First-principles data

ωB97X-D3(BJ) gives gaseous MnCp(CO)(PH3)⁻ (doublet, anion of: carbonyl(cyclopentadienyl)(phosphine)manganese) a shortest central atom–ligand distance d(Mn–C) of 1.750 Å, a center-to-ligand d_max(Mn–C) of 2.221 Å, a R_Mn–P of 2.130 Å, an angle subtended at Mn by C and the cyclopentadienyl ring centre of 138 degrees, a carbon–manganese–phosphorus angle of 87 degrees and a Cp(centroid)–Mn–P of 134 degrees.